Q: What does r²SCAN+D3(BJ) give for monoclinic Br1 I2 [C2]?
A: The a is 7.016 Å, the b-axis length is 5.557 Å, the c lattice constant is 12.76 Å, the D_calc is 4.563 g/cm3, the nearest-neighbor distance averaged over all atoms is 2.758 Å and the lattice parameter β (conventional cell) is 102.4 °.